First-principles data

compound, space group, system, method, remark, result
Ag₃Ga₂LaO₆, No. 12, -, MGGAC, doubtful, hole mass (harmonic mean over directions) 1.462 m_e
F₆HfInNa, No. 149, +2% biaxial strain in the (10-10) plane, DFT (PBEsol), -, "hole mass (harmonic mean over directions) 1.594 m_e; energy relative to the unstrained cell 0.571 meV/atom; mean in-plane stress, positive in tension 0.518 GPa"
C₁₀H₁₂P₂O₄, No. 2, at 1 GPa, SOGGA11, -, hole mass (harmonic mean over directions) 2.296 m_e
PS₂, No. 12, -, MGGAC, -, hole mass (harmonic mean over directions) 0.369 m_e